Calculated properties

r2SCAN meta-GGA run on CaBiSe2Br (space group C2/m), -0.75% biaxial strain in the (001) plane finished: first-shell Se bond distance (max.) = 3.157 Å, strain component in the direction normal to (001) = 0.438 %
DFT (PBEsol) run on Cu4Cd2Ge2SeSTe6 (space group Cm), ε_biax = -1.5% in the (001) plane finished: first-shell Se bond distance (max.) = 2.643 Å, strain component in the direction normal to (001) = 1.385 %
DFT (PBEsol) run on USSe (space group Pnma), uniaxial [100] strain of +1.5% finished: first-shell Se bond distance (max.) = 3.568 Å, mean strain normal to the load axis = -0.493 %
HSE06 hybrid DFT run on Mg3TeSe2 (space group Immm), ε_biax = +1% in the (010) plane finished: first-shell Se bond distance (max.) = 2.833 Å, strain component in the direction normal to (010) = -0.590 %
r2SCAN meta-GGA run on Y4GeBiSe2 (space group Imma), at a pressure of 0.5 GPa finished: first-shell Se bond distance (max.) = 3.068 Å, volume change = -0.728 %
r2SCAN meta-GGA run on Nb2Se3 (space group P21/m), ε_biax = +2.4% in the (100) plane finished: first-shell Se bond distance (max.) = 3.103 Å, strain component in the direction normal to (100) = -1.396 %
HSE06 hybrid DFT run on BaAg2GeS3Se (space group P21), ε_biax = -1% in the (100) plane finished: first-shell Se bond distance (max.) = 2.878 Å, strain component in the direction normal to (100) = 1.573 %
r2SCAN meta-GGA run on Ga2TeSe2 (space group P1), ε_biax = +2.4% in the (001) plane finished: first-shell Se bond distance (max.) = 2.506 Å, strain component in the direction normal to (001) = -0.680 %